| compound | case | method | remark | ⁷¹Ga QCC (C_Q) [MHz] | asymmetry parameter η of the electric field gradient tensor |
|---|---|---|---|---|---|
| low-density amorphous InGaZnO4 (5.24 g/cm³) | Ga atom (neighbours O at 1.88, 1.88 and 1.88 Å; H at 1.67 Å; nearest metal In at 3.07 Å; 1.67 Å from the defect) at an O vacancy holding one H (charge +1; as H on metal; the missing O was bonded to 1 In, 2 Ga and 1 Zn; nearest metals Ga at 2.0 Å, Ga at 2.0 Å, Zn at 2.1 Å, In at 2.4 Å and Zn at 3.7 Å) | LAK on r2SCAN geometries | such values missed their lab check; a learned potential made the glass; the structure isn't a minimum in HSE06 | -11.2 | 0.78 |